Simulation summary

Cu5LiI6 (P3m1) was studied in r²SCAN+D4, where its magnetization M equals 0.0 μB per atom.
Within HSE06, chalcopyrite ZnGeP2 is found to have a calculated E_gap of 1.9 eV. Measurements on it find a band gap of 2.2 eV (chalcopyrite, 298 K).
Within Boltzmann equation in r²SCAN, Co9Y2Li3O18 (C2/m) (temperature: 300) is found to have a Tr(κ_L)/3 at room temperature from DFT (r2SCAN) and the Boltzmann transport equation of 19.67 W/m·K, a lowest directional κ_L at room temperature (r2SCAN) of 5.59 W/m·K, a r2SCAN anisotropy ratio (max/min) of the lattice thermal conductivity κ_L at room temperature of 5.3, a mean relative phonon linewidth at room temperature (r2SCAN) of 0.9 % and a ratio of coherence conductivity κ_c to total lattice thermal conductivity κ_L at room temperature (BTE with the r2SCAN functional) of 3 %.
Within rev-vdW-DF2, Hg2P2Se6 (P-1) is found to have a magnetization M of 0.0 μB per atom.
Within r²SCAN+rVV10, NbZnOCl4 (Cm) is found to have a formation enthalpy of -1.8 eV per atom.
Within PBE, Ga3ReZr4 (I4/mcm) is found to have a degree of current spin polarization (negative when minority-spin dominated) of 0.0 %.
Mo2NaSbO8 (C2) was studied in r²SCAN, where its ω_max(Γ) without LO-TO splitting equals 962 cm⁻¹, its Raman shift of the strongest line from 700 to 1400 cm⁻¹ equals 924 cm⁻¹, its scattering efficiency S of the strongest band at Raman shifts from 700 to 1400 cm⁻¹ equals 431.9 10⁻⁹ per cm and steradian, its total Raman scattering efficiency in the 700–1400 cm⁻¹ range (excluding LO modes) equals 1107.3 10⁻⁹ per cm and steradian and its Raman area ratio A_peak/A_total (strongest peak within 700–1400 cm⁻¹ over full spectrum) equals 13 %.
Within r²SCAN, BaSrPt (Pnma) is found to have a magnetization M of 0.0 μB per atom.
La2NSeF (Cmme) was studied in r²SCAN, where its V/N equals 22 Å³ per atom.
Within r²SCAN+rVV10, Cr2Sc2Se3S3 (R3) is found to have a formation enthalpy of -1.4 eV per atom.
Within r²SCAN, Ir2Rh3Sc (R-3m) is found to have a V/N of 15 Å³ per atom.
Within r²SCAN+rVV10, Ge2S3 (Cc) is found to have a calculated E_gap of 2.4 eV.
ReMo2 (I4/mmm) was studied in r²SCAN, where its formation enthalpy equals 0.0 eV per atom.
AlMg2La (F-43m) was studied in r²SCAN, where its formation enthalpy equals -0.2 eV per atom.
SrRa3 (Pm-3m) was studied in anisotropic Eliashberg theory in PBEsol, where its T_c obtained by solving the anisotropic Eliashberg equations equals 0.0 K.
Within r²SCAN, stannite ZnCu2SiTe4 is found to have a largest principal effective mass of holes of 0.44 m₀, a separation ΔE between the top valence band and the next lower band at the hole band edge of 0.00 eV, a smallest splitting between the lowest and next conduction bands near the conduction band minimum of 0.81 eV and a closest approach in energy of the top valence band to the next lower band around the VBM of 0.00 eV.